We ran r²SCAN on As on Ga's site near the interface of Al2O3 on As-terminated In0.5Ga0.5As(001) (2.3 Å into the In0.5Ga0.5As from interface 1, the upper As-terminated (001) face of In0.5Ga0.5As against Al2O3) (remark: one site in one model; one charge is only metastable; the same calculation in HSE06 missed its lab check) and found that its Fermi level position above the In0.5Ga0.5As VBM where the stable charge state changes between +2 and +1 is -0.22 eV, its Fermi level position above the In0.5Ga0.5As VBM where the stable charge state changes between 0 and -1 is 0.99 eV, its Fermi level position above the In0.5Ga0.5As VBM where the stable charge state changes between 0 and -2 is 0.80 eV and its Fermi level position above the In0.5Ga0.5As VBM where the stable charge state changes between -1 and -2 is 0.62 eV.